Calculated properties

first transition state in the aqueous oxidation of the Si-Si bond of Si(SiH3)(SnH3)(OH)-SiH3 (a cluster model of SiGeSn) by peracetic acid, 3 further explicit waters, etchant at 1 mol/L, multistep oxidation; at this point: Si-O forms and 2 H transfers; ωB97M-V/SMD//B3LYP-D4; Si-Si Wiberg bond order (bond to the leaving group) 0.93; intrinsic atomic orbital charge on the central Si 0.62 e; intrinsic atomic orbital charge on the leaving Si 0.34 e; Si-O Wiberg bond order (forming bond) 0.28